## GaInAsSb in #160, (11-20) facet, film thickness 4.3 Å
DFT (PBEsol) results
electron affinity χ: 3.78 eV